DFT results

compound & symmetry & method & mean Bader charge on barium atoms [e] & mean Bader charge on nickel atoms [e] & mean Bader charge on silicon atoms [e] \\
\hline
BaNi$_{2}$Si & Pmmn & DFT-r2SCAN & 1.17 & -0.51 & -0.15 \\